Calculated properties

GGA-PBEsol gives Zn4SnSiGe2P8 (space group Cm) an energy relative to the composition-weighted average of Zn2SiGeP4 and Zn2SnGeP4 in their Pm forms of 2.262 meV per atom.